cubic InNiRhMg in F-43m
functional: DFT (r2SCAN)
remark: without LO-TO splitting
highest zone-center phonon: 284 cm⁻¹